| formula | symmetry | method | modulus of elasticity in shear [GPa] | E [GPa] |
|---|---|---|---|---|
| Sb₄Te₂S | R-3m | r2SCAN meta-GGA | 14 | 33 |
| CaAg₂Zn₃ | P6/mmm | r2SCAN meta-GGA | 32 | 85 |
| NiPt₄Zn₃ | I4/mmm | r2SCAN meta-GGA | 74 | 198 |
| MgAg6Al3 | P21/m | r2SCAN meta-GGA | 36 | 96 |
| OsPS | P2₁/c | r2SCAN+rVV10 | 147 | 358 |
| Hf(CN₂)₂ | Pbcn | r2SCAN+rVV10 | 19 | 51 |
| Ca4MnO5 | R-3m | r2SCAN+U | 73 | 184 |
| CoZr7O16 | P1 | r2SCAN meta-GGA | 78 | 207 |